Crystal  Space group  Case  Theory  Calculated E_g [eV]
YLuO3  P-3m1  +0.5% equibiaxial strain in (0001)  HSE06@PBE  6.07